DFT results

[PBEsol ΔSCF on r²SCAN+rVV10 geometries] SiO2(101) (α-cristobalite, single SiOH: 4.9 nm⁻²), V atom (in C4H13N2OV; bonded to 2 N and O, and to O of the surface) of the adsorbed product of the step O-V(NMe2)3* + H2O → O-V(NMe2)2(OH)* + HNMe2 (earlier: V(NMe2)4 binds at O-H and loses NMe2 as HNMe2), surface coverage 0.61 nm⁻² (remark: not checked against measurements; the product may have lower forms; less sure, as electrons probably drifted into a level that the hole pulls down; about the mean of a spin-split line; less sure for a transition metal in a compound): V 2p3/2 core-level shift relative to V bonded to O and 3 Cl in gas-phase VOCl3 = -3.32 eV